Calculated properties

## gas-phase protolysis of the vanadium complex V(N(CH₃)₂)4 by CH₃OH to give V(N(CH₃)₂)3(CH₃O) + HN(CH₃)₂
r2SCAN-D4//ωB97X-D3(BJ) results
remark: the same calculation in ωB97M-V missed its lab check on activation energies
298 K activation enthalpy for the doublet channel measured from the separated-reactant asymptote: 1.5 kJ/mol

## gas-phase ligand exchange InF3 + Si(CH3)3(N(CH3)2) → In(N(CH3)2)F2 + SiF(CH3)3
ωB97M-V//ωB97X-D3(BJ) results
remark: not checked against measurements
enthalpy of the singlet transition state relative to the separated reactants at 298 K: -66.5 kJ/mol

## the gas-phase abstraction Cu(P(CH3)3)Cp + OH → Cu(P(CH2)(CH3)2)Cp + H2O
PBE0-D3(BJ)//ωB97X-D3(BJ) results
remark: the same calculation in ωB97M-V missed its lab check on activation energies
298 K activation enthalpy for the doublet channel measured from the separated-reactant asymptote: -66.1 kJ/mol

## vapor-phase conversion of AlHF₂ and SiH₄ into AlH₂F and SiH₃F by exchange of ligands
PW6B95-D3(BJ)//ωB97X-D3(BJ) results
remark: not checked against measurements; the saddle lies below the separated products
enthalpy of the singlet transition state relative to the separated reactants at 298 K: 42.8 kJ/mol

## gas-phase reaction Al(CH₃CH(CH₃)O)(CH₃)(OH) + H₂O → Al(CH₃CH(CH₃)O)(OH)₂ + CH₄
ωB97M-V//ωB97X-D3(BJ) results
remark: this method missed its lab check on activation energies
enthalpy of the singlet transition state relative to the separated reactants at 298 K: -3.1 kJ/mol

## gas-phase protolysis of the scandium complex Sc(N(CH₃)₂)3 by N₂H₄ to give Sc(N(CH₃)₂)2(NH₂NH) + HN(CH₃)₂
PBE0-D3(BJ)//ωB97X-D3(BJ) results
remark: the same calculation in ωB97M-V missed its lab check on activation energies; the saddle lies below the separated products
enthalpy of the singlet transition state relative to the separated reactants at 298 K: -80.0 kJ/mol

## the gas-phase oxidative addition IrCp(CO) + GeH4 → IrH(GeH3)Cp(CO)
PW6B95-D3(BJ)//ωB97X-D3(BJ) results
remark: the same calculation in ωB97M-V missed its lab check on activation energies; strong spin-orbit coupling is left out
enthalpic barrier at 298 K from infinitely separated reactants along the triplet reaction path: 6.9 kJ/mol

## the gas-phase protolysis W(CH3)6 + HI → W(CH3)5I + CH4
ωB97M-V//ωB97X-D3(BJ) results
remark: this method missed its lab check on activation energies
enthalpy of the singlet transition state relative to the separated reactants at 298 K: 35.4 kJ/mol

## the gas-phase protolysis Nb(CH3O)5 + N2H4 → Nb(NH2NH)(CH3O)4 + CH3OH
PW6B95-D3(BJ)//ωB97X-D3(BJ) results
remark: the same calculation in ωB97M-V missed its lab check on activation energies; the saddle lies below the separated products
enthalpy of the singlet transition state relative to the separated reactants at 298 K: 15.4 kJ/mol

## the gas-phase oxidative addition Rh(C2H4)2(acac) + HI → RhH(C2H4)2(acac)I, acac: acetylacetonate
PW6B95-D3(BJ)//ωB97X-D3(BJ) results
remark: the same calculation in ωB97M-V missed its lab check on activation energies; part of the path wasn't followed, so the barrier may be higher
enthalpy of the singlet transition state relative to the separated reactants at 298 K: 7.7 kJ/mol

## gas-phase abstraction Rh(EtCp)(CO)2 + O → Rh(cyclo[C(CH2CH2)CHCHCHCH])(CO)2 + OH
ωB97M-V//ωB97X-D3(BJ) results
remark: this method missed its lab check on activation energies; the saddle lies below the separated products
enthalpic barrier at 298 K from infinitely separated reactants along the triplet reaction path: -29.0 kJ/mol

## the gas-phase ligand exchange Sb(N(CH3)2)3 + AlH3 → SbH(N(CH3)2)2 + AlH2(N(CH3)2)
PW6B95-D3(BJ)//ωB97X-D3(BJ) results
remark: not checked against measurements; the saddle lies below the separated products
enthalpy of the singlet transition state relative to the separated reactants at 298 K: -94.5 kJ/mol

## gas-phase protolysis WH2Cp2 + CH3CH2OH → WH(CH3CH2O)Cp2 + H2
r2SCAN-D4//ωB97X-D3(BJ) results
remark: the same calculation in ωB97M-V missed its lab check on activation energies
enthalpy of the singlet transition state relative to the separated reactants at 298 K: 201.7 kJ/mol

## gas-phase proton-transfer reaction SiH₂I₂ + CH₃SH → SiHI₂SCH₃ + H₂
CCSD(T)//ωB97X-D3(BJ) results
remark: the same calculation in ωB97M-V missed its lab check on activation energies; its basis overbinds saddles with such heavy atoms, so the barrier is probably too low
enthalpy of the singlet transition state relative to the separated reactants at 298 K: 174.0 kJ/mol

## the gas-phase protolysis Al(C2H5)3 + CH3C(O)OH → Al(CH3C(O)O)(C2H5)2 + C2H6
r2SCAN-D4//ωB97X-D3(BJ) results
remark: the same calculation in ωB97M-V missed its lab check on activation energies
enthalpy of the singlet transition state relative to the separated reactants at 298 K: -108.8 kJ/mol

## gas-phase proton-transfer reaction ZrCl₃I + HI → ZrCl₂I₂ + HCl
CCSD(T)//ωB97X-D3(BJ) results
remark: the same calculation in ωB97M-V missed its lab check on activation energies; its basis overbinds saddles with such heavy atoms, so the barrier is probably too low
enthalpy of the singlet transition state relative to the separated reactants at 298 K: 31.6 kJ/mol